Simulation summary

When TiSi2O6 [C2, monoclinic] (+3.6% uniaxial deformation along [010]) is calculated with DFT-HSE06, the computed min. direct gap is 6.113 eV.